Simulation summary

amorphous In-Zn oxide (In:Zn = 1:1), Zn atom (bonded to 4 O; 3.74 Å from the defect) at an O vacancy (charge +2; the missing O was bonded to 1 In and 2 Zn; nearest metals Zn at 2.0 Å, In at 2.1 Å, Zn at 2.4 Å, Zn at 3.4 Å and Zn at 3.4 Å); LAK on r2SCAN geometries (remark: such values missed their lab check; a learned potential made the glass; includes a lasting rearrangement of the glass); ⁶⁷Zn quadrupolar coupling constant C_Q: 24.2 MHz